Simulation summary

compound  space group  case  functional  remark  surface energy [J/m2]  measured
tetragonal NiAgIn4  I422  (100)-oriented surface, film 10.2 angstroms in thickness  GGA-PBEsol  doubtful: it includes the strain energy of another functional's geometry  0.68  -
ZrP2  Pnma  (010) surface, 7.0 Å film  BLYP  doubtful: it includes the strain energy of another functional's geometry  0.95  -
tetragonal AuO2  I41/amd  (001)-oriented surface, film 11.8 angstroms in thickness  PBE+D3(BJ)  doubtful: it includes the strain energy of another functional's geometry  1.43  -
cubic AlN  F-43m  (110)-oriented surface, film 7.8 angstroms in thickness  GGA-PBE  -  2.22  -
hexagonal Ba3GaN3  P63/m  (0001)-oriented surface, film 8.5 angstroms in thickness  GGA-PBEsol  -  0.43  -
monoclinic Au9HgSn2  C2  (100)-oriented surface, film 4.4 angstroms in thickness  r²SCAN  doubtful: it includes the strain energy of another functional's geometry  0.72  -
L10 AuAg  -  (101)-oriented surface, film 14.4 angstroms in thickness  GGA-PBEsol  doubtful: it includes the strain energy of another functional's geometry  1.04  -
rhombohedral Al2NP  R3m  (11-20)-oriented surface, film 10.3 angstroms in thickness  r²SCAN  doubtful: it includes the strain energy of another functional's geometry  0.42  -
monoclinic ordered Ge0.5SiSn0.5C  Cm  (010)-oriented surface, film 3.4 angstroms in thickness  vdW-DF-C09  doubtful: it includes the strain energy of another functional's geometry  1.20  -
AuCu3-type LaSn3  -  (111)-oriented surface, film 10.9 angstroms in thickness  GGA-PBEsol  -  0.65  -
full-Heusler CrCo2Al  -  (110)-oriented surface, film 6.0 angstroms in thickness  PET-OMat-S (machine-learned potential)  -  2.31  -
orthorhombic CdZn2O3  Imm2  (010)-oriented surface, film 10.2 angstroms in thickness  GGA-PBE  -  0.82  -
L10 TiAl  -  (110)-oriented surface, film 7.9 angstroms in thickness  GGA-PBEsol  -  1.83  -
WC-type VN  -  (11-20)-oriented surface, film 9.5 angstroms in thickness  SevenNet-l3i5 (machine-learned potential)  -  3.04  -
rhombohedral PbSnSe2  R-3m  (11-20)-oriented surface, film 6.4 angstroms in thickness  MACE-MPA-0 (machine-learned potential)  -  0.40  -
trigonal Ca2SbCl  P3m1  (11-20)-oriented surface, film 4.6 angstroms in thickness  GGA-PBEsol  -  0.45  -
cubic Co  Fm-3m  (111)-oriented surface, film 14.2 angstroms in thickness  EAM (force field)  -  1.95  Co (Fm-3m): mean surface energy 1.95 J/m² (solid at melting point)
wurtzite CdSe  -  (10-10)-oriented surface, film 15.2 angstroms in thickness  PBE+D3(BJ)  doubtful: it includes the strain energy of another functional's geometry  0.48  -
monoclinic Y2Sc3N5  C2/m  (100)-oriented surface, film 4.7 angstroms in thickness  MACE-MPA-0 (machine-learned potential)  -  2.60  -
ZB GaAs  -  (110)-oriented surface, film 10.2 angstroms in thickness  PET-MAD-S 1.6 (machine-learned potential)  -  0.67  surface energy 0.86 J/m² (zinc-blende, (110) face)
monoclinic ordered Cd0.6Hg0.2Zn0.2Te  Cm  (010)-oriented surface, film 9.1 angstroms in thickness  PET-OMAD-S+D3(BJ) (machine-learned potential)  -  0.46  -
InGaAl2Sb4  Cm  (010) surface, 6.6 Å film  LAK  doubtful: it includes the strain energy of another functional's geometry  0.57  -
FeB-type TiSi  Pnma  (100)-oriented surface, film 9.8 angstroms in thickness  r2SCAN+rVV10  -  2.70  -
hexagonal FeGe  P6/mmm  (10-10)-oriented surface, film 10.0 angstroms in thickness  LDA  doubtful: it includes the strain energy of another functional's geometry  2.18  -
KI  Pm-3m  (110) surface, 9.2 Å film  PBEsol+D3  doubtful: it includes the strain energy of another functional's geometry  0.26  KI (Fm-3m): surface energy 0.139 J/m² ((001) face, extrapolated to 0 K, cleavage or contact angle)
trigonal ordered CdS0.5Se0.5  P3m1  (11-20)-oriented surface, film 4.3 angstroms in thickness  PET-MAD-S 1.6 (machine-learned potential)  -  0.32  -
tetragonal CeHfN2  P4/mmm  (110)-oriented surface, film 7.1 angstroms in thickness  GGA-PBEsol  -  1.00  -
trigonal HfSiC2  P3m1  (11-20)-oriented surface, film 10.0 angstroms in thickness  GGA-PBEsol  doubtful: it includes the strain energy of another functional's geometry  1.43  -
orthorhombic CoNiB  Ima2  (010)-oriented surface, film 9.8 angstroms in thickness  GGA-PBEsol  -  3.24  -
tetragonal LiPN2  I-42d  (110)-oriented surface, film 8.1 angstroms in thickness  PBE+D3(BJ)  doubtful: it includes the strain energy of another functional's geometry  2.36  -
trigonal CuInSe2  P3m1  (11-20)-oriented surface, film 8.1 angstroms in thickness  GGA-PBE  doubtful: it includes the strain energy of another functional's geometry  0.21  -
monoclinic ordered In0.5Ga0.25Al0.25As  Cm  (010)-oriented surface, film 10.5 angstroms in thickness  MS2  doubtful: it includes the strain energy of another functional's geometry  0.64  -